Computed values

* the gas-phase dissociative electron attachment e⁻ + Ge(GeH3)Cl3 → Ge(GeH3)Cl2⁻ + Cl: r²SCAN-D4//ωB97X-D3(BJ) (remark: not checked against measurements) minimum energy thermochemically required for the reaction at 0 K 0.79 eV
* gas-phase dissociative electron attachment e⁻ + AlH2(NEtMe) → AlH(NEtMe) + H⁻: PBE0-D3(BJ)//ωB97X-D3(BJ) (remark: not checked against measurements) minimum energy thermochemically required for the reaction at 0 K 2.84 eV